| formula | case | theory | remark | result |
|---|---|---|---|---|
| the reaction N2H4* → 2 NH2* on Mo(110) precovered with 10.7 O per nm² | 1.12 nm² cell | harmonic transition-state theory on r2SCAN+rVV10//rev-vdW-DF2 | the same calculation in rev-vdW-DF2 missed its lab check on clean surfaces' barriers; the layer has a lower arrangement that the search missed | log10 of the forward rate constant in s⁻¹ (200 °C) 3.4; log10 of the forward rate constant in s⁻¹ (300 °C) 5.2; log10 of the forward rate constant in s⁻¹ (400 °C) 6.4; log10 of the backward rate constant in s⁻¹ (300 °C, per site at unit coverages) -17.2 |
| cyclo[C(CHCH2)CHCHCHCH]_ad + O_ad → cyclo[C(CHCH)CHCHCHCH]_ad + OH_ad on the (10-11) surface of Ru | - | harmonic transition-state theory on optB88-vdW//rev-vdW-DF2 | the same calculation in rev-vdW-DF2 missed its lab check on barriers | log10 of the forward rate constant in s⁻¹ (200 °C, per site at unit coverages) -1.1; log10 of the forward rate constant in s⁻¹ (300 °C, per site at unit coverages) 1.4; log10 of the forward rate constant in s⁻¹ (400 °C, per site at unit coverages) 3.1; log10 of the backward rate constant in s⁻¹ (300 °C, per site at unit coverages) 4.3 |
| formation of Ti(CH₂)(CH₃)* and an adsorbed hydrogen atom from Ti(CH₃)₂* on silicon-terminated C49-type TiSi₂(021) (Miller indices for a < c < b) | - | harmonic transition-state theory on RPBE//rev-vdW-DF2 | a bond is so stretched that an adsorbate may be little more than its pieces; the barrier may be far too high, as the path may not begin at the reactant's lowest pose | log10 of the forward rate constant in s⁻¹ (200 °C) 5.9; log10 of the forward rate constant in s⁻¹ (300 °C) 7.1; log10 of the forward rate constant in s⁻¹ (400 °C) 8.0 |
| reaction Ni(iPr-dad)2* → Ni(iPr-dad)* + iPr-dad* on Si-terminated NiSi2(111) | iPr-dad: 1,4-diisopropyl-1,4-diazabutadiene | harmonic transition-state theory on RPBE//rev-vdW-DF2 | the path may rise further; only an estimate, as no saddle converged; the reactant is unbound in this method, so this means little | log10 of the forward rate constant in s⁻¹ (200 °C) 2.4; log10 of the forward rate constant in s⁻¹ (300 °C) 4.2; log10 of the forward rate constant in s⁻¹ (400 °C) 5.4 |
| the reaction Ti(CH3)Cl3* + AlCl3* → Ti(CH3)Cl2* + AlCl4* on Al-terminated γ-TiAl(110) | - | harmonic transition-state theory on r2SCAN+rVV10//rev-vdW-DF2 | the same calculation in rev-vdW-DF2 missed its lab check on barriers; the slab's lower magnetic state isn't used; further bonds break past the saddle | log10 of the forward rate constant in s⁻¹ (200 °C, per site at unit coverages) 4.3; log10 of the forward rate constant in s⁻¹ (300 °C, per site at unit coverages) 5.8; log10 of the forward rate constant in s⁻¹ (400 °C, per site at unit coverages) 6.8 |
| the reaction CH3O* → CH3* + O* on Ir(111) | - | harmonic transition-state theory on rev-vdW-DF2 | this method missed its lab check on barriers | log10 of the forward rate constant in s⁻¹ (200 °C) -0.9; log10 of the forward rate constant in s⁻¹ (300 °C) 1.5; log10 of the forward rate constant in s⁻¹ (400 °C) 3.3; log10 of the backward rate constant in s⁻¹ (300 °C, per site at unit coverages) -3.4 |
| the reaction TaCl5* + H* → TaCl4* + HCl* on Al-terminated Al3Ta(110) | - | harmonic transition-state theory on optB88-vdW//rev-vdW-DF2 | the same calculation in rev-vdW-DF2 missed its lab check on barriers; only an estimate, as no saddle converged | log10 of the forward rate constant in s⁻¹ (200 °C, per site at unit coverages) 3.3; log10 of the forward rate constant in s⁻¹ (300 °C, per site at unit coverages) 4.8; log10 of the forward rate constant in s⁻¹ (400 °C, per site at unit coverages) 5.8 |
| Si2H6* + Cl* → SiH3SiH2* + HCl* on Rh(111) predosed to 4.0 Cl per nm² | 1.01 nm² cell | harmonic transition-state theory on rev-vdW-DF2 | this method missed its lab check on clean surfaces' barriers; it may split as it lands; the path may rise further; only an estimate, as no saddle converged; further bonds break past the saddle | log10 of the forward rate constant in s⁻¹ (200 °C, per site at unit coverages) 12.4; log10 of the forward rate constant in s⁻¹ (300 °C, per site at unit coverages) 12.3; log10 of the forward rate constant in s⁻¹ (400 °C, per site at unit coverages) 12.3 |
| loss of one H atom from adsorbed SiH3Cl to the W(110) surface, leaving SiH2Cl* and H* | - | harmonic transition-state theory on r2SCAN+rVV10//rev-vdW-DF2 | the same calculation in rev-vdW-DF2 missed its lab check on barriers; it probably has a faster way to split | log10 of the forward rate constant in s⁻¹ (200 °C) 12.8; log10 of the forward rate constant in s⁻¹ (300 °C) 12.9; log10 of the forward rate constant in s⁻¹ (400 °C) 12.9; log10 of the backward rate constant in s⁻¹ (300 °C, per site at unit coverages) 9.0; log10 of the reaction probability per collision from the gas (300 °C) 0.0 |
| loss of one Cl atom from adsorbed Al(CH3)2Cl to the Cu(111) surface, leaving Al(CH3)2* and Cl* | - | harmonic transition-state theory on r2SCAN+rVV10//rev-vdW-DF2 | the same calculation in rev-vdW-DF2 missed its lab check on barriers | log10 of the forward rate constant in s⁻¹ (200 °C) 11.1; log10 of the forward rate constant in s⁻¹ (300 °C) 11.5; log10 of the forward rate constant in s⁻¹ (400 °C) 11.8; log10 of the backward rate constant in s⁻¹ (300 °C, per site at unit coverages) 11.7; log10 of the reaction probability per collision from the gas (300 °C) 0.0 |
| the reaction AlH(N(CH3)2)2* → Al(N(CH3)2)2* + H* on Al-terminated θ-CuAl2(001) | - | harmonic transition-state theory on RPBE//rev-vdW-DF2 | - | log10 of the forward rate constant in s⁻¹ (200 °C) 10.0; log10 of the forward rate constant in s⁻¹ (300 °C) 10.8; log10 of the forward rate constant in s⁻¹ (400 °C) 11.3; log10 of the backward rate constant in s⁻¹ (300 °C, per site at unit coverages) 11.9; log10 of the reaction probability per collision from the gas (300 °C) 0.0 |
| TaCl3_ads → TaCl2_ads + Cl_ads on silicon-terminated TaSi2(10-12) | - | harmonic transition-state theory on RPBE//rev-vdW-DF2 | the surface itself rearranges; may be bound too weakly, as this method favours another spin; the saddle is mainly another motion than the bond's breaking | log10 of the forward rate constant in s⁻¹ (200 °C) 9.2; log10 of the forward rate constant in s⁻¹ (300 °C) 9.8; log10 of the forward rate constant in s⁻¹ (400 °C) 10.3 |